Simulation summary

| formula | symmetry | system | theory | result |
|---|---|---|---|---|
| Ti5Mn4Ru | P4/mmm | - | PBEsol | electronic density of states near the Fermi level (within about 0.4 eV) 0.991 states/eV per atom; electron spin polarization in an energy window around E_F -33.43 %; maximum spin magnetic moment on a single atom 0.921 μ_B |
| trigonal Mo5Nb4 | P-3m1 | W_{Nb} (next to 8 Mo and 6 Nb), on 1 of 16 sublattice sites | r²SCAN+SOC | electronic density of states near the Fermi level (within about 0.4 eV) 0.529 states/eV per atom |
| Ta2AlC | R3m | neutral C vacancy, 28-atom cell | mBEEF | electronic density of states near the Fermi level (within about 0.4 eV) 0.335 states/eV per atom |
| SrAu10Zn2 | P-1 | - | LDA | electronic density of states near the Fermi level (within about 0.4 eV) 0.282 states/eV per atom |
| hexagonal Al3Pd2Ba | P6/mmm | Ni_{Pd}, on 1 of 12 sublattice sites | HISS | electronic density of states near the Fermi level (within about 0.4 eV) 0.520 states/eV per atom |
| orthorhombic Al4NiRu3 | Pmmm | Co_{Ni}, 16.7% Co-doped | optB88-vdW | electronic density of states near the Fermi level (within about 0.4 eV) 0.571 states/eV per atom |
| tetragonal Zn2Pt9Hf | P4/mmm | Ni_{Pt} (site 3 of 4), on 1 of 18 sublattice sites | r2SCAN | electronic density of states near the Fermi level (within about 0.4 eV) 0.691 states/eV per atom |
| orthorhombic Pt2MoGe3 | Pmc21 | neutral V_{Pt} (10-fold site), supercell size: 24 atoms | PBEsol | electronic density of states near the Fermi level (within about 0.4 eV) 0.303 states/eV per atom |
| orthorhombic PdHfSb | Pnma | Cd_{Sb}, on 1 of 8 sublattice sites | HSE06 | electronic density of states near the Fermi level (within about 0.4 eV) 0.330 states/eV per atom |
| monoclinic Au3Pd4 | C2/m | - | r2SCAN | electronic density of states near the Fermi level (within about 0.4 eV) 1.064 states/eV per atom |
| trigonal TaHf2S5Te | P3m1 | - | rVV10 | electronic density of states near the Fermi level (within about 0.4 eV) 0.364 states/eV per atom |
| tetragonal CuFeTa4 | P4/mcc | Cr_{Fe}, on 1 of 4 sublattice sites | r2SCAN | electronic density of states near the Fermi level (within about 0.4 eV) 0.859 states/eV per atom; electron spin polarization in an energy window around E_F 7.24 %; net spin magnetisation per cell 3.865 μ_B; maximum spin magnetic moment on a single atom 1.555 μ_B |
| HfZrTa4 | F-43m | - | r2SCAN | electronic density of states near the Fermi level (within about 0.4 eV) 1.871 states/eV per atom |
| hexagonal AlB2 | P6/mmm | F_{B}, on 1 of 36 sublattice sites | BEEF-vdW | electronic density of states near the Fermi level (within about 0.4 eV) 0.126 states/eV per atom |
| orthorhombic W3NbS2Se6 | Imm2 | neutral V_{Se} (site 3 of 3), supercell size: 24 atoms | r2SCAN | electronic density of states near the Fermi level (within about 0.4 eV) 0.375 states/eV per atom |
| trigonal ordered Hf0.25Zr0.75Sb0.5P0.5 | P3m1 | neutral Hf_{Sb} (next to 3 Hf and 3 Zr), supercell size: 32 atoms | HSE06 | electronic density of states near the Fermi level (within about 0.4 eV) 0.403 states/eV per atom |